Computed values

## Hf₃S₂SeTe₃ (space group R3, #146), nanosheet, 2-layer stack
rev-vdW-DF2 results
density of states within about 0.2 eV of the Fermi level: 0.207 states/eV per atom